{"compound": "α-cristobalite SiO2(101) with 4.9 single silanols per nm²", "system": "etch step (*O)Si(CH3)3 + HF(g) + H2O(g) → *OH + H2O(g) + SiF(CH3)3(g) (HF breaking the last Si-O back bond, with H2O as the proton's relay), 1.63 nm² cell", "method": "HSE06-D3(BJ)//r²SCAN+rVV10 with a ωB97M-V cluster correction", "remark": "r2SCAN+rVV10 missed its lab check on barriers", "activation barrier (from the adsorbed state) [eV]": 1.70, "transition-state energy (relative to the separated reactants) [eV]": 0.31, "reverse barrier (from the adsorbed products) [eV]": 1.50}